Calculated properties

When an O atom (bonded to 1 In, 1 Ga and 1 Zn; 3.49 Å from the defect) at an O vacancy (charge +2; the missing O was bonded to 3 In and 1 Zn; nearest metals Zn at 2.0 Å, In at 2.2 Å, In at 2.6 Å, Zn at 2.8 Å and In at 3.2 Å) in amorphous phase of In-Ga-Zn-O with 2:1:2 cation stoichiometry is calculated with LAK on r2SCAN geometries (remark: such values missed their lab check; a learned potential made the glass), the ¹⁷O QCC (C_Q) is 4.45 MHz.
When the gas-phase ReF6···AlCl3 adduct formed prior to ligand exchange to ReClF5 and AlCl2F (doublet) is calculated with ωB97M-V//ωB97X-D3(BJ) (remark: not checked against measurements; strong spin-orbit coupling is left out), the ΔH(298 K) relative to separated reactants is -45.4 kJ mol⁻¹.
We ran r2SCAN on HSE06 geometries on the N–Li complex (N(O)–Li(i)) in alpha-quartz silica (P3_221) (charge +1, spin 1/2, about C1 symmetry, nucleus: Si with 3 O at 1.60 to 1.61 Å and 1 N at 1.73 Å, 1.73 Å from the atom with the most spin) and found that its site spin magnetisation (Voronoi-cell integration) is -0.001 electrons.
When the Y–Cu complex (Y(Hf)–Cu(i)) in baddeleyite-type hafnium oxide (charge +1, spin 1/2, about C1 symmetry, nucleus: O with 1 Cu at 1.92 Å and 3 Hf at 2.14 to 2.21 Å, 1.92 Å from the atom with the most spin) is calculated with r2SCAN on HSE06 geometries, the oxygen-17 quadrupole coupling constant (QCC) is -3.42 MHz and the site spin magnetisation (Voronoi-cell integration) is 0.105 electrons.
When a Mo substitutional on Ga in luzonite Ga3AlAs4 (an ordered alloy, in the growth that favours it most, with chemical potentials relative to the elements of -0.36 eV for Mo and -0.65 eV for Ga) is calculated with r2SCAN with HSE06 band edges (remark: not checked against measurements), the formation energy at the VBM for charge state +2 is 2.08 eV, the formation energy at the VBM for charge state +1 is 1.55 eV, the formation energy at the VBM for charge state 0 is 2.47 eV, the formation energy at the VBM for charge state -1 is 3.91 eV, the formation energy at the VBM for charge state -2 is 6.09 eV and the defect formation energy at mid-gap is 2.39 eV.
We ran r2SCAN-D4//ωB97X-D3(BJ) on an intermediate of the gas-phase protolysis PtH(CH3)(cod) + H2 → PtH2(cod) + CH4 (singlet, whose only reacting bonds are the old Pt-C and the new Pt-H; cod: 1,5-cyclooctadiene) (remark: not checked against measurements) and found that its ΔH(298 K) relative to separated reactants is 30.0 kJ mol⁻¹.
We ran DFT-HSE06 on a Pt substitutional in carbon (C) (Fd-3m) (in its lowest form at each charge) and found that its diagonal component of the isotropic elastic dipole tensor, P11 = P22 = P33 (charge state -1, EF at VBM, positive for lattice expansion) is 44.1 eV.
When the band of the bend of CH bonded to two C and Ir (mixed with the C-C stretch of CH bonded to two C and Ir; bend of CH bonded to two C and Ru; the 3rd highest in wavenumber of 5 such; 2 modes per cell) at the reacting site after the step RuCp2 → Ru(C5H5)* + C5H5* on pristine Ir(111) slab (1.0 nm² cell) is calculated with r2SCAN+rVV10 (remark: the product may have lower forms), the weight of the assigned motion in the band is 63 %.
We ran DFT-HSE06 on a Pt substitutional on Si in beta-silicon carbide (3C polytype, charge +1, spin 1/2, about C1 symmetry, nucleus: Si with 4 C at 1.88 Å, 3.1 Å from the atom with the most spin) and found that its site spin magnetisation (Voronoi-cell integration) is 0.007 electrons, its Ns↑ − Ns↓ in the atom's PAW sphere is -0.002 electrons, its p-projected spin magnetization within the atom's PAW sphere is -0.004 electrons and its d-orbital spin population in the atom's PAW sphere is 0.006 electrons.
We ran DFT (LDA) on antipolar orthorhombic (Pbca) Hf0.5Zr0.5O2 co-doped with 6.25 cat.% Ge and 6.25 cat.% Ti (stress-free, one quasi-random Hf14Zr14Ge2Ti2O64 cell) (remark: not checked against measurements) and found that its relative energy (polar Pca2_1 phase = 0) is 10.8 meV per formula unit.
We ran harmonic transition-state theory on rev-vdW-DF2 on dissociation of adsorbed SiH3CH3 into adsorbed CH3 and SiH3 on the Si-terminated (112) surface of tetragonal MoSi2 carrying 19.4 Mo atoms per nm² (1.24 nm² cell) (remark: this method missed its lab check on clean surfaces' barriers) and found that its reactive sticking coefficient at 300 °C (log10) is 0.0.
We ran PBEsol ΔSCF on HSE06+D3(BJ) geometries on an O atom (bonded to 2 Hf at 1.97 to 1.98 Å with an angle of 102°; 0.0 Å from the defect's centre; 1.2 Å into the amorphous HfO2 from the interface) at an O dangling bond (backed by two Hf) (charge -1; 1.2 Å into the amorphous HfO2 from the interface) in a stack of single-layer MoS2 with an amorphous HfO2 overlayer (remark: atoms' shifts narrowly missed their lab check; one small model of the interface) and found that its oxygen 1s binding energy minus its average over the interior of the amorphous HfO2 lacking the defect is -1.50 eV, its initial-state (IS) core-level shift ΔEIS of O 1s, with the mean binding energy inside the defect-free amorphous HfO2 taken as zero is -1.24 eV and its O 1s binding energy shift arising from final-state effects, relative to the average line inside the amorphous HfO2 in the absence of the defect is -0.26 eV.
We ran DFT-r2SCAN on an O atom (bonded to 3 Ga; to 2 Ga without the defect; 2.56 Å from the defect) at an O vacancy with one H 2.1 Å away (charge -1; as H on metal; the missing O was bonded to 3 Ga; the metals nearest to the vacant site are Ga at 1.5 Å, Ga at 1.6 Å, Ga at 2.1 Å, Ga at 3.2 Å and Zn at 3.3 Å) in amorphous gallium-zinc oxide (5:1 Ga:Zn) (remark: not checked against measurements; a learned potential made the glass; metals trap two of the electrons; without the cell's charged background, about 0.2 eV higher per unit of positive charge; with the core hole its sign may differ) and found that its initial-state O 1s core-level binding energy shift relative to the O average in the defect-free film is -0.23 eV and its change in the atom's initial-state O 1s binding energy on introducing the defect is 0.36 eV.
When the gas-phase protolysis Co(tmeda)Cl2 + (CH3)3CNH2 → Co((CH3)3CNH)(tmeda)Cl + HCl (tmeda: tetramethylethylenediamine) is calculated with collision-limit rate theory on ωB97M-V//ωB97X-D3(BJ) (remark: this method missed its lab check on rates; no saddle was found, and the real rate may be far lower), the log10 per-collision reaction probability (upper bound, 100 °C, high-pressure limit) is -19.6, the log10 per-collision reaction probability (upper bound, 200 °C, high-pressure limit) is -15.9, the log10 per-collision reaction probability (upper bound, 300 °C, high-pressure limit) is -13.4 and the log10 per-collision reaction probability (upper bound, 400 °C, high-pressure limit) is -11.7.
When an ordered monolayer of the carboxylic acid C9H18O2 (R-COOH → RCOO* + H*, R = octyl, H* on a surface anion) on unpassivated (0001) face of hexagonal La2O3 (2.99 molecules per nm², 2 per cell) is calculated with rev-vdW-DF2 (remark: this kind of calculation missed its lab check; such changes were mostly too negative; includes a rearrangement of the surface), the ΔWF upon coating (vacuum-level offset, band bending not included) is -0.83 eV.
We ran DFT-PBEsol on the band of the bend of SH bonded to Si and Zn (the lower in wavenumber of 2 such; one mode per cell) at the reacting site after the step S-H* + SiMe3(NMe2) → S-SiMe3* + HNMe2 on zinc-blende ZnS(110), with one H2S for each top Zn, a third of them split into SH and H (1.2 nm² cell) (remark: not checked against measurements; the product may have lower forms) and found that its IR intensity per cell with the field normal to the surface is 0.8 km/mol.
We ran HISS on interstitial O near the interface of amorphous Hf0.5Zr0.5O2 on amorphous SiO2 (5.8 Å into the amorphous Hf0.5Zr0.5O2 from interface 2, bonded to 2 O at charge +2, bonded to 1 Hf + 2 Zr at charge -2, Fermi level at the VBM of amorphous Hf0.5Zr0.5O2, against O2 molecules) (remark: one site in one model; not checked against measurements) and found that its ΔHf (q = 0) is 0.82 eV.
We ran r2SCAN-D4//ωB97X-D3(BJ) on the gas-phase Mo(CH3)F5···Al(CH3)3 adduct formed prior to ligand exchange to Mo(CH3)2F4 and Al(CH3)2F (singlet) (remark: not checked against measurements) and found that its ΔH(298 K) relative to separated reactants is -46.5 kJ mol⁻¹.
When the reaction GeH3CH3(g) → GeH2CH3* + H* (dissociative adsorption) at neighbouring atoms of two dimers in one row (bare Si and bare Si) on clean Si(001)-2×1 (2.36 nm² cell) is calculated with RPBE//r2SCAN+rVV10 (remark: r2SCAN+rVV10 missed its lab check on barriers), the forward reaction barrier from the adsorbed state is 0.38 eV.
When the band of the bend of NH bonded to three Al (the 4th highest in wavenumber of 4 such; 2 modes per cell) at the reacting site before the step N-H* + N-Hf(NH2)3* → (N)2Hf(NH2)2* + NH3 (earlier: HfCl4 binds at N-H and loses Cl as HCl, then NH3 replaces the grafted group's Cl with NH2, releasing HCl (three times)) on NH2/H-terminated AlN(10-10) (one NH2 on each surface Al, one H on each surface N) (0.9 nm² cell) is calculated with DFT-PBEsol (remark: another conformer than in r2SCAN+rVV10), the intensity-weighted ⟨ν̃_harm⟩ is 866 cm^-1.
We ran rev-vdW-DF2 on Ta-substituted ZrSi2(021) (Si-terminated, one Si → Ta, site depth 5.6 Å) (axes c < a < b, Ta relaxes off the site) (remark: this method missed its lab check on pure metals) and found that its substitutional formation energy E_form (Ta supplied by solid tantalum, Si removed to solid silicon) is 1.96 eV.
When an O atom (bonded to 2 Ga and 1 Zn; 3.97 Å from the defect) at interstitial H (charge +1; as a hydroxyl; nearest metals Zn at 2.3 Å, Ga at 2.4 Å, Ga at 2.9 Å, Zn at 3.0 Å and Ga at 3.1 Å) in amorphous gallium-zinc oxide (2:1 Ga:Zn) is calculated with LAK on r2SCAN geometries (remark: such values missed their lab check; a learned potential made the glass; includes a lasting rearrangement of the glass), the ¹⁷O QCC (C_Q) is 5.24 MHz.
When the reaction Ni(Me-amd)* → Ni* + Me-amd* on Al-terminated NiAl(100) (Me-amd: N,N'-dimethylacetamidinate) is calculated with harmonic transition-state theory on RPBE//rev-vdW-DF2 (remark: an earlier saddle may be higher), the base-10 logarithm of the forward reaction rate constant in s⁻¹ at 200 °C is 8.2, the base-10 logarithm of the forward reaction rate constant in s⁻¹ at 300 °C is 9.1, the base-10 logarithm of the forward reaction rate constant in s⁻¹ at 400 °C is 9.8 and the lg(k_rev/s⁻¹) at 300 °C, site-normalised, unit coverages is 5.6.
When the aqueous cleavage of the Si-O bond of Si(CH3)(OH)2-OSiH3 (a cluster model of a low-k organosilicate) by water (helped by F⁻) (3 further explicit waters, etchant at 1 mol/L, associative path) is calculated with ωB97M-V/C-PCM//B3LYP-D4 (remark: this method missed its lab check; the change with temperature is unreliable), the log10 of the Eyring rate constant per bond (s⁻¹) at 80 °C and 1 M etchant is -1.3.